* LiHg2InSe2S2 (space group #5), periodic 1/1 multilayer: rSCAN formation energy -0.65 eV per atom
* ordered In2Te0.25Se0.25S0.5 (space group #25), periodic 1/1 multilayer: r2SCAN formation energy -0.36 eV per atom
* ordered InBr0.5Cl0.5 (space group #59), periodic 2/2 multilayer: PET-OMat-S (machine-learned potential) formation energy -0.87 eV per atom
* delafossite CuAlO2 (space group R-3m): PBEsol formation energy -2.12 eV per atom
* NiAs-type titanium monosulfide: r2SCAN formation energy -1.59 eV per atom [observed: formation enthalpy = -65 kcal/mol (298 K)]
* Mn4Fe2Pb3Ge3 (space group #51), periodic 2/2 multilayer: HSE06 (remark: doubtful: it includes the strain energy of another functional's geometry) formation energy 0.33 eV per atom
* Mn2FeIr2CoGa2 (space group #115): HSE06 (remark: doubtful: the cell's symmetry or starting geometry may have kept it from a lower structure) formation energy -0.41 eV per atom
* Ti3Pb (space group #223): r2SCAN (remark: doubtful: the cells may be in different spin or electronic states, so their differences needn't come from the stated change) formation energy -0.17 eV per atom